Computed values

Compound	Space group	Case	Theory	Remark	Result
diamond (C)	-	Li_C, charge state 0, 3 unpaired spins, defect concentration 1e20 cm⁻³	r2SCAN + T-matrix and Boltzmann transport	this method missed its lab check; leaves out scattering by the defect's spin or reorientation; rough, as an atom is too loosely held to be harmonic	mode-averaged phonon-defect scattering rate at ν = 4 THz 10 ns⁻¹; mode-averaged phonon-defect scattering rate at ν = 6 THz 7.5 ns⁻¹; mode-averaged phonon-defect scattering rate at ν = 8 THz 120 ns⁻¹; mode-averaged phonon-defect scattering rate at ν = 12 THz 48 ns⁻¹; mode-averaged phonon-defect scattering rate at ν = 16 THz 110 ns⁻¹; mode-averaged phonon-defect scattering rate at ν = 24 THz 120 ns⁻¹
(201) cubic AlPd surface	P213, #198	outer planes as cut: Pd/Pd/Pd/Al at depths of 0.0/0.4/0.6/0.8 Å	optB88-vdW//rev-vdW-DF2	not checked against measurements	specific surface energy (at mid-range chemical potentials) 1.86 J/m²
gaseous MoOS2	-	name: oxodisulfidomolybdenum	ωB97M-V//ωB97X-D3(BJ)	not checked against measurements; unsure, as CCSD(T) disagrees; spin-contaminated	adiabatic ionization energy (rearranged cation) 8.13 eV
β-Si3N4	P63/m	vacancy of N next to a vacancy of Si, on the N site with 3 Si neighbours at a mean 1.74 Å, net spin 1 μB at charge 0 and 0 μB at charge -1, in a metastable form at charge 0	DFT-HSE06	-	generalized coordinate change ΔQ, charge states 0/-1 0.96 amu^½ Å; maximum ionic displacement between the 0 and -1 charge states 0.10 Å
a-SiO2 (4.1 OH/nm²)	-	reaction [C5H9O2]* + Hf(NMe2)4 → NMe2* + [C5H9O2]Hf(NMe2)3 (Hf(NMe2)4 = tetrakis(dimethylamido)hafnium) at a full inhibitor layer of pivalic acid (bound by tBuCOOH + OH* → C5H9O2* + H2O; 2.8 per nm²), less one molecule per cell,, 1.45 nm² supercell, gas pressure 10 Pa	transition-state theory on ωB97M-V//r2SCAN+rVV10	not checked against measurements; an unconfirmed saddle; one patch of a glass that a learned potential made; the slab has a lower form; with estimated vibrations	log10 of the forward rate constant from the adsorbed state (s⁻¹) at 250 °C -0.4
gas-phase TS connecting the reactants WCl5 and SiF(OSiH3)3 with the products WCl4F and SiCl(OSiH3)3	-	doublet path; second reactant: a molecular model of a fluoride; surface modeled: silica	ωB97X-D3(BJ)	-	r_Si–Cl (forming bond) 2.42 Å; Mayer bond order of the forming Si-Cl bond 0.53
Be-doped tetragonal (P42/nmc) HfO2 with Be on 3.12% of cation sites and compensating vacancies on 1.56% of O sites	-	0% biaxial strain relative to the polar phase's (001) plane, lowest-energy orientation for this phase, one Hf31BeO63 SQS cell	DFT (LDA)	not checked against measurements; the tetragonal cell is distorted, and is tetragonal only on average	mean electronic dielectric constant 5.06
Si	-	Cu_Si, net magnetization 0 μB (q = -1), 1 μB (q = -2)	DD-r2SCAN	the spin is unsure; such values missed their lab check	E_em for electron capture at q = -1 (vertical, if radiative) 0.12 eV; vertical photoionization energy for electron emission from charge state -2 0.32 eV; E_em for hole capture at q = -2 (vertical, if radiative) 0.83 eV; E_abs for hole photoemission to the valence band from q = -1 (vertical) 1.03 eV
bare W(110)	-	reaction [C5H14NSi]* + HfCl4 → Cl* + [C5H14NSi]HfCl3* at a full inhibitor layer of (dimethylamino)trimethylsilane (bound by SiMe3(NMe2) → SiC5H14N* + ½ H2; 2.0 per nm²), 1.48 nm² cell, gas at 10 Pa	transition-state theory on optB88-vdW//r2SCAN+rVV10	not checked against measurements; from a constrained structure, not a true saddle; the top may be a constrained point on the way into the layer; with estimated vibrations	log10 of the site-normalised net rate (s⁻¹) at 150 °C, parallel reactions not considered -6.1; log10 of the site-normalised net rate (s⁻¹) at 250 °C, parallel reactions not considered -5.1; log10 of the site-normalised net rate (s⁻¹) at 350 °C, parallel reactions not considered -4.4
monoclinic ZrO2	P21/c	Li on Zr's site, net spin 1 μB at charge -2 and 0 μB at charge -3	DD-r2SCAN	one charge is never the lowest (negative U); such values missed their lab check	ħΩ (charge -2, -2/-3 configuration coordinate) 40 meV; structural relaxation energy of the q = -3 state from the atomic positions of the q = -2 state 1.57 eV; HR factor, q = -3, starting at the q = -2 geometry 31; ħΩ (charge -3, -2/-3 configuration coordinate) 46 meV; luminescence band width at 0 K for capture of an electron by the defect with charge -2 0.64 eV
a-In-Zn-O (In:Zn = 2:1) containing an O_i defect	-	site geometry at q = 0: peroxide, O(1)–Zn 2.08 Å, O(1)–In 2.18, 2.44 Å, O(2)–In 2.26, 2.27 Å, E_F = E_C, ½O2 reference	DD-PBE0	a learned potential made the glass; not checked against measurements, and a related check on crystals missed; a single hole may be bound too weakly; one site in one model; includes a lasting rearrangement of the glass	formation energy in charge state -1 0.59 eV
Cp ligand loss from Al(CH3CH(CH2)CH3)(Cp)* to give Al(CH3CH(CH2)CH3)* and adsorbed Cp on Al/Sc-terminated Al3Sc(111)	-	-	harmonic transition-state theory on optB88-vdW//rev-vdW-DF2	the same calculation in rev-vdW-DF2 missed its lab check on barriers	base-10 logarithm of the forward reaction rate constant in s⁻¹ at 200 °C 10.4; base-10 logarithm of the forward reaction rate constant in s⁻¹ at 300 °C 10.8; base-10 logarithm of the forward reaction rate constant in s⁻¹ at 400 °C 11.0; log₁₀(k_−1/s⁻¹), reverse step, per site with θ = 1 for each reacting adsorbate, T = 300 °C 3.3
InGaZnO4 in a low-density amorphous state at 4.75 g/cm³	-	In atom (neighbours O at 2.05, 2.06, 2.19, 2.25 and 2.31 Å; nearest metal In at 3.20 Å; 2.76 Å from the defect) at interstitial H (charge +1; as a hydroxyl; nearest metals In at 2.8 Å, In at 2.8 Å, Ga at 2.8 Å, In at 2.9 Å and Ga at 2.9 Å)	HSE06 on r2SCAN geometries	such values missed their lab check, which had only other elements; a learned potential made the glass	nuclear quadrupole interaction constant C_Q(¹¹⁵In) -350 MHz; η (EFG) 0.62
GaF3(01-12) at its fivefold site	-	reaction Ga(hfac)2* + F* → Ga vacancy + GaF(hfac)2(g) at a top Ga atom (originally bonded to 5 F), cell area 2.01 nm²	HSE06-D3(BJ)//r2SCAN+rVV10	not checked against measurements; a state may be metastable	desorption energy (E_des) of the etch product 3.05 eV
reaction Rh(C2H4)2(Cp)* + H* → Rh(C2H4)2* + CpH* on Rh(211)	-	-	optB88-vdW//rev-vdW-DF2	the same calculation in rev-vdW-DF2 missed its lab check; only an estimate, as no saddle converged	transition-state energy relative to the separately adsorbed reactants 0.78 eV
the gas-phase dissociation GeH(GeH3)⁺ → Ge(GeH3) + H⁺	-	-	ωB97M-V//ωB97X-D3(BJ)	not checked against measurements	E_diss at 0 K 8.17 eV
unsupported (111) nanosheet comprising 5 cationic layers of orthorhombic Pca21-Hf0.5Zr0.5O2	-	polar axis [001], Hf planes alternating with Zr planes, adsorbed F⁻ (positive face) and F on O sites (negative face), each at a coverage of 1 per 45 Å²	one-shot HSE06 on r2SCAN+rVV10 orbitals and geometries	this method missed its lab check; the k-mesh can miss a band edge	ionisation energy from the bulk band edge (polarisation's positive face) 8.43 eV; ionisation potential from the bulk valence band maximum at the negatively polarised face 7.93 eV
the gas-phase dissociative electron attachment e⁻ + ZrCl2(NH2) → ZrCl2 + NH2⁻	-	-	PBE0-D3(BJ)//ωB97X-D3(BJ)	not checked against measurements	thermodynamic threshold (T = 0 K) 3.91 eV
clean anatase TiO2(001)	-	etch step F2(g) → F (on 1 O and 2 Ti) + F (on 1 Ti) (F2 breaking its F-F bond), cell area 1.28 nm²	ωB97M-V//r2SCAN+rVV10	not checked against measurements	reaction energy from the separated reactants to the product -3.54 eV
amorphous indium gallium oxide with an atomic In:Ga ratio of 3:1	-	O atom (bonded to 4 In; 3.74 Å from the defect) at interstitial H (charge -1; as H on metal; nearest metals Ga at 1.7 Å, In at 1.7 Å, Ga at 2.6 Å, In at 2.9 Å and In at 3.4 Å)	DFT-r2SCAN	not checked against measurements; a learned potential made the glass; usually not the lowest form at this charge; includes a lasting rearrangement of the glass; without the cell's charged background, about 0.2 eV higher per unit of positive charge; with the core hole its sign may differ	initial-state O 1s binding energy relative to the average for oxygen in the defect-free film 0.43 eV; ΔE_B(O 1s, initial state) with respect to the same site in the defect-free cell 0.17 eV
aqueous oxidation of the Si-Si bond of SiF-Si at a corner of a ten-atom cage cut from silicon and capped with H, as on a (111) face (a cluster model of silicon) by H2O2	-	reactants plus 3 explicit H2O, etchant conc. 1 M, multistep oxidative route	ωB97M-V/SMD//B3LYP-D4	this method missed its lab check	Δ‡G at 25 °C (greatest increase from the reactants or any preceding local minimum) 87.4 kJ mol⁻¹; log10 of the per-bond transition state theory rate in s⁻¹ at 25 °C in 1 M etchant -2.5; dilute-limit log k at 25 °C (k = second-order Eyring rate constant per bond in M⁻¹ s⁻¹) -2.5
aqueous [Si(C4H3O5)(OH)3]²⁻	-	trigonal bipyramidal, singlet, ligand bound by 1 alcohol O and 1 carboxyl O; ligand, in any protonation state: L-malate	B3LYP-D4/C-PCM with 12 explicit outer waters	-	mean bond length from Si to the ligand's alcohol O 1.685 Å; average bond distance between Si and the carboxyl O of the ligand 1.905 Å; average Si–OH bond length 1.689 Å; total number of HBs donated to the outer solvating waters 3; total number of HBs accepted from the outer solvating waters 9
dissociation of adsorbed CH3CHC into CH2CHC* and H* on Al-terminated θ-CuAl2(001)	-	-	rev-vdW-DF2	-	TS C···H distance (bond cleavage) 1.66 Å; imaginary frequency of the transition state (magnitude, rigid slab) 821 1/cm; net adsorbate charge at the transition state from Bader analysis -2.34 e; ZPE(TS) − ZPE(reactant state) -0.17 eV
Rh_6/ML-MoTe2 (ML = monolayer)	-	lowest total energy among the structures sampled, no cluster-surface reaction	rev-vdW-DF2	the same calculation in r2SCAN+rVV10 missed its lab check; rests on an intact structure that is metastable against reacting with the surface	cluster binding energy per atom vs. separated adatoms on the surface (positive = bound) 0.80 eV; energy to remove one atom from the cluster as an isolated adatom 1.32 eV; energy per metal atom referenced to the bulk phase of the metal 1.94 eV; energy released per atom on forming the adsorbed cluster from free gas-phase atoms (positive if exothermic) 4.17 eV; energy cost of dividing into two surface-bound clusters with 4 and 2 atoms 0.58 eV; energy cost of dividing into two surface-bound clusters with 3 and 3 atoms 2.30 eV
reaction SiI* → I* + Si* on Si-terminated MnP-type RhSi(011) (axes b < a < c)	-	-	rev-vdW-DF2	-	TS Si···I distance (bond cleavage) 2.67 Å; imaginary frequency of the transition state (magnitude, rigid slab) 23 1/cm; net adsorbate charge at the transition state from Bader analysis 0.26 e; ZPE(TS) − ZPE(reactant state) -0.01 eV
surface-fluorinated monoclinic HfO2(001) bearing 7.6 bridging fluorine atoms per square nanometer	-	F atom (bonded to Hf of the surface) of reacted HF (split into F (on Hf) and H (on O)), surface concentration Γ = 0.95 nm⁻²	PBEsol ΔSCF on r2SCAN+rVV10 geometries	not checked against measurements; one of several forms of this termination; the surface is metastable, as it has a lower form; other products may be lower	ΔBE(F 1s) vs. F bonded to H in HF(g) -4.44 eV
Si2N2O on Si(001)	-	Si dangling bond (backed by three Si, a centre of the Pb family) near the interface, 0.8 Å into the Si from interface 1, total charge +1, reaction: among the atoms of Si-H + H in a bond of the channel, a step that breaks Si-H and forms Si-Si and H-H	DFT-r2SCAN	one path at one site in one model; a more direct path may be much lower; the same calculation in HSE06 missed its lab check	transition-state energy E_TS referenced to an isolated neutral DB, H2(g) and a hole at the silicon valence band edge 0.96 eV
Lu-doped layered hexagonal GaN (8.33% of cation sites, layers held flat)	-	ε_xx = ε_yy = +2% referred to the wurtzite phase's (0001) plane, one SQS realization, Ga44Lu4N48	DFT-r2SCAN	not checked against measurements	lattice parameter a 3.293 Å; cell parameter c 4.902 Å
fluorinated silicate glass (SiOF) containing 7 at.% F (Si36F8O68 cell)	-	reaction Si-O + NH3 → Si-NH2 + H-O of one molecule with one Si-O bond, at one 1.63 Å bond picked for a low transition state and for a low product, with the attacked Si bonded to 4 O, and the leaving O to 2 Si at an angle of 123° to the bond, before the molecule comes	r2SCAN+rVV10	the glass is a bond-switching model	Bader charge on Si at the site of attack 3.26 e; Bader charge q(O) of the leaving atom -1.63 e
an adlayer of atomic N on Ir(211)	-	1.09 nm² cell	rev-vdW-DF2	the surface itself rearranges	eΦ at an adsorbate coverage of 17.4 per nm² 6.17 eV; adsorbate Bader charge, averaged over the adlayer, at 17.4 adsorbates/nm² -0.73 e
dissociation of NbH3 into NbH2 and H in the gas phase	-	-	ωB97M-V//ωB97X-D3(BJ)	not checked against measurements; a structure keeps a stray imaginary mode	BDE(0 K) 2.78 eV
gaseous ScCl2(SH)	-	name: dichloro(sulfanyl)scandium	ωB97M-V//ωB97X-D3(BJ)	not checked against measurements	vertical IP 10.26 eV; IE_ad 9.62 eV; vertical first electron affinity 1.48 eV; adiabatic EA 1.78 eV; VDE of the anion 2.01 eV